Simulation summary

formula; space group; method; result
Cs2Np2SeS3; P3m1; r2SCAN+rVV10; "mean Bader basin volume (Cs) 36.7 Å³; mean Bader basin volume (Np) 21.8 Å³; mean Bader basin volume (Se) 35.8 Å³; mean Bader basin volume (S) 32.2 Å³"
Pt2CuGe; Fmmm; r2SCAN meta-GGA; "mean Bader basin volume (Pt) 17.3 Å³; mean Bader basin volume (Cu) 10.4 Å³; mean Bader basin volume (Ge) 12.0 Å³"
ScVRu2; P4/mmm; r2SCAN meta-GGA; "mean Bader basin volume (Sc) 9.1 Å³; mean Bader basin volume (V) 10.4 Å³; mean Bader basin volume (Ru) 19.6 Å³"
K2F13; P-1; r2SCAN meta-GGA; "mean Bader basin volume (K) 20.2 Å³; mean Bader basin volume (F) 14.5 Å³"
Ag2Au8Al; C2/m; r2SCAN meta-GGA; "mean Bader basin volume (Ag) 15.6 Å³; mean Bader basin volume (Au) 18.8 Å³; mean Bader basin volume (Al) 7.8 Å³"
Ba2SrBi2; P-3m1; r2SCAN+rVV10; "mean Bader basin volume (Ba) 33.2 Å³; mean Bader basin volume (Sr) 24.9 Å³; mean Bader basin volume (Bi) 64.7 Å³"
InGaTeO6; P-31c; r2SCAN meta-GGA; "mean Bader basin volume (In) 11.8 Å³; mean Bader basin volume (Ga) 6.8 Å³; mean Bader basin volume (Te) 8.3 Å³; mean Bader basin volume (O) 12.6 Å³"
Hf2Mo3Si4; P21/c; r2SCAN meta-GGA; "mean Bader basin volume (Hf) 13.7 Å³; mean Bader basin volume (Mo) 15.6 Å³; mean Bader basin volume (Si) 16.0 Å³"